- monoclinic Fe5BrO8 (Pm), close pair: HSE density of states N(E) averaged over approximately EF ± 0.4 eV 0.080 states/eV per atom, spin polarization near the Fermi level -100 %, total spin magnetic moment of the cell 46 Bohr magnetons, largest atomic spin magnetic moment 4.139 Bohr magnetons
- Cu2Ni3Pd2 (Cm): LDA density of states N(E) averaged over approximately EF ± 0.4 eV 1.401 states/eV per atom, spin polarization near the Fermi level -40.86 %, largest atomic spin magnetic moment 0.550 Bohr magnetons
- triclinic IrRh2Al8 (P1), neutral V_Al center (site 6 of 8), 33-atom cell: LDA density of states N(E) averaged over approximately EF ± 0.4 eV 0.341 states/eV per atom
- tetragonal VPd5As (P4/mmm), Ag_Pd center (11-fold site), 1 in 20: HSE density of states N(E) averaged over approximately EF ± 0.4 eV 0.250 states/eV per atom, spin polarization near the Fermi level 29.97 %, total spin magnetic moment of the cell 9.642 Bohr magnetons, largest atomic spin magnetic moment 2.495 Bohr magnetons
- orthorhombic V2TaNbO8 (Immm): HSE density of states N(E) averaged over approximately EF ± 0.4 eV 0.001 states/eV per atom, largest atomic spin magnetic moment 1.640 Bohr magnetons
- Cu2BSe3 (Cmc21): BEEF-vdW density of states N(E) averaged over approximately EF ± 0.4 eV 0.542 states/eV per atom
- cubic NaInGe (F-43m), neutral V_In center, 24-atom cell: HSE density of states N(E) averaged over approximately EF ± 0.4 eV 0.221 states/eV per atom
- tetragonal HfZrNb2Sn2 (I4mm), Sb_Sn center (next to 4 Hf, 4 Nb and 1 Zr), 1 in 10: GGA-PBEsol density of states N(E) averaged over approximately EF ± 0.4 eV 0.537 states/eV per atom
- Y4GaTeSe2 (P2/m), neutral Ga-on-Te antisite, 32-atom cell: LDA density of states N(E) averaged over approximately EF ± 0.4 eV 0.404 states/eV per atom
- CaRh2Si2 (I4/mmm): optB86b-vdW density of states N(E) averaged over approximately EF ± 0.4 eV 0.358 states/eV per atom
- cubic WO2 (Fm-3m): r²SCAN+SOC density of states N(E) averaged over approximately EF ± 0.4 eV 1.246 states/eV per atom
- tetragonal Y3Cu2Au (P4/mmm): GGA-PBEsol density of states N(E) averaged over approximately EF ± 0.4 eV 0.708 states/eV per atom, aggregate Young's modulus Y (VRH) 93.16 GPa, elastic stiffness constant C11 122.7 GPa, elastic stiffness constant C12 63.04 GPa, elastic stiffness constant C13 62.83 GPa, elastic stiffness constant C33 129.5 GPa
- monoclinic Ba2Cu4Zn5 (C2/m): r²SCAN+SOC density of states N(E) averaged over approximately EF ± 0.4 eV 0.443 states/eV per atom
- trigonal Ta2Sn3S2Se8 (P3m1), P_S center (next to 3 Ta), 1 in 6: rVV10 density of states N(E) averaged over approximately EF ± 0.4 eV 0.342 states/eV per atom
- tetragonal Rh12CoNi3 (P4/mmm), Ir_Rh center (site 1 of 5), 8.33% Ir: vdW-DF density of states N(E) averaged over approximately EF ± 0.4 eV 1.481 states/eV per atom, spin polarization near the Fermi level -3.11 %, largest atomic spin magnetic moment 1.616 Bohr magnetons
- triclinic Ti2Nb8Ge3Si3 (P1), neutral Ti_Si center (site 1 of 2), 32-atom cell: r²SCAN density of states N(E) averaged over approximately EF ± 0.4 eV 0.643 states/eV per atom
- tetragonal MgRhZn (I4mm): WC density of states N(E) averaged over approximately EF ± 0.4 eV 0.295 states/eV per atom
- tetragonal LaRh4Ge2 (P42/mnm), neutral V_Rh center, 28-atom cell: r²SCAN density of states N(E) averaged over approximately EF ± 0.4 eV 0.680 states/eV per atom
- hexagonal Co4NiCu (P-6): GGA-PBEsol density of states N(E) averaged over approximately EF ± 0.4 eV 1.027 states/eV per atom, spin polarization near the Fermi level -65.80 %, largest atomic spin magnetic moment 1.675 Bohr magnetons
- Hf2Ta3V2C7 (R3m), P substituting for C (site 3 of 7), 4.76% P: HSE12s density of states N(E) averaged over approximately EF ± 0.4 eV 0.238 states/eV per atom
- Ba4Zn2AgAl (Pmm2): GGA-PBEsol density of states N(E) averaged over approximately EF ± 0.4 eV 0.878 states/eV per atom
- orthorhombic UVC2 (Pnma): HSE (remark: doubtful: the average over energy may be far from the value at the Fermi level itself, and can even change the other way) density of states N(E) averaged over approximately EF ± 0.4 eV 0.535 states/eV per atom
- tetragonal RuPt4Pd3 (I4/mmm), neutral C_i center, 32-atom cell: GGA-PBEsol density of states N(E) averaged over approximately EF ± 0.4 eV 1.345 states/eV per atom
- tetragonal Pd5Au2Cu (I4/mmm): r²SCAN+SOC density of states N(E) averaged over approximately EF ± 0.4 eV 0.974 states/eV per atom
- orthorhombic Cu3Au3Ag2In6Sn2 (Fmm2): GGA-PBEsol density of states N(E) averaged over approximately EF ± 0.4 eV 0.302 states/eV per atom, energy relative to the composition-weighted average of Au3AgIn3Sn and Cu3AgIn3Sn in their Pmm2 forms 12.9 meV per atom
- tetragonal RuCu2Al3 (P4/mmm), neutral V_Ru center, 24-atom cell: optB88-vdW (remark: doubtful) density of states N(E) averaged over approximately EF ± 0.4 eV 0.282 states/eV per atom
- monoclinic Ti3C2N (C2/m), Mo_Ti center (site 2 of 2), 1 in 15: r²SCAN+D3(BJ)-ATM+SOC density of states N(E) averaged over approximately EF ± 0.4 eV 0.283 states/eV per atom
- Hf4Pt3Au (Pm): MS0 density of states N(E) averaged over approximately EF ± 0.4 eV 0.609 states/eV per atom
- tetragonal TaMoN (P4/nmm), Cl_N center, 1 in 8: v2-sregTM density of states N(E) averaged over approximately EF ± 0.4 eV 0.328 states/eV per atom
- hexagonal TiCu3Al2 (P63/mmc), In_Al center, 1 in 12: HSE density of states N(E) averaged over approximately EF ± 0.4 eV 0.367 states/eV per atom
- L12 Fe3Ge, Sn_Fe center, 4.17% Sn: GGA-PBEsol density of states N(E) averaged over approximately EF ± 0.4 eV 1.033 states/eV per atom, spin polarization near the Fermi level -50.09 %, total spin magnetic moment of the cell 44.47 Bohr magnetons, largest atomic spin magnetic moment 2.266 Bohr magnetons
- triclinic Sr3AuSn3 (P-1): HSE density of states N(E) averaged over approximately EF ± 0.4 eV 0.246 states/eV per atom